DFT results

r2SCAN predicts that RhPt₃Cu (space group P2₁/m) has a Rh atomic magnetic moment μ(Rh) of 0.75 μ_B and a Cu atomic magnetic moment μ(Cu) of 0.05 μ_B. r2SCAN gives Pd₂PtBi (space group P4/mmm) an occupation n_4d per Pd atom of 9.3, a band center ε_4d − EF of occupied Pd states of -2.95 eV, an occupation n_5d per Pt atom of 9.1, a band center ε_5d − EF of occupied Pt states of -3.12 eV, an occupation n_6s per Bi atom of 1.8 and a band center ε_6s − EF of occupied Bi states of -11.48 eV. r2SCAN predicts that Sc₄CBi₂N (space group P3̄m1) has a volume per atom of 18.3 Å3/atom. r2SCAN+rVV10 predicts that Cu₅Sn₂Te₇ (space group C2) has an average partial charge on copper by Bader partitioning of 0.20 e, an average partial charge on tin by Bader partitioning of 0.74 e and an average partial charge on tellurium by Bader partitioning of -0.35 e. r2SCAN+rVV10 shifted to the HSE06 gap predicts that C28H26Cu2N6S4 (space group P-1) has a theoretical absorption onset energy minus bandgap of 0.09 eV, a photon energy at which the direct absorption coefficient reaches 10 μm⁻¹ of 3.90 eV, a direct contribution to the absorption coefficient at 589 nm of 0.25 per μm and an ideal solar cell efficiency for a 0.5 μm thick absorber with direct absorption only of 15.7 %. r2SCAN predicts that Sc5IrPd2 (space group I4/mcm) (remark: metallic, and in good metals electrons carry most of the heat) has a B/G of 4.70, a longitudinal elastic wave velocity (vl) of 4.42 km/s, a shear wave velocity of 1.80 km/s, a Debye sound velocity vD of 2.04 km/s, a ΘD of 224 K and a minimum lattice thermal conductivity κ_min of 0.61 W/m-K. r2SCAN gives LaMgPt2Al (space group I-4m2) an unsigned quadrupole coupling constant (QCC) of Mg of 1.65 MHz, a highest pure quadrupole resonance frequency of magnesium of 0.496 MHz, a Vzz at the Al nucleus of -0.54 ×10²¹ V/m², a (Vxx − Vyy)/Vzz at the Al site of 0.00, an unsigned quadrupole coupling constant (QCC) of Al of 1.91 MHz and a highest pure quadrupole resonance frequency of aluminum of 0.572 MHz. r2SCAN predicts that Nb₆Mo₂Ga (space group P3̄m1) has a density of states at the Fermi level of 0.59 per eV per atom. r2SCAN gives Ir₄PtGa₅ (space group P4/mmm) a real relative permittivity (n² − k²) at 633 nm of -1.9 and an optical dielectric constant (imaginary part, 633 nm) of 13. r2SCAN+rVV10 predicts that Cs₃Y₂USe₆ (space group C2/m) has a minimum Y–Se interatomic distance of 2.90 Å, a minimum U–Se interatomic distance of 2.96 Å and a minimum Cs–Se interatomic distance of 3.54 Å. r2SCAN+U gives ZnCo₂SbO₆ (space group P1) an elastic constant C45 of -1.6 GPa, an elastic constant C46 of 3.2 GPa and an elastic constant C56 of -16.6 GPa. HSE06 gives RbLaMnS3 (space group Cmcm) a theoretical band gap Eg of 3.03 eV.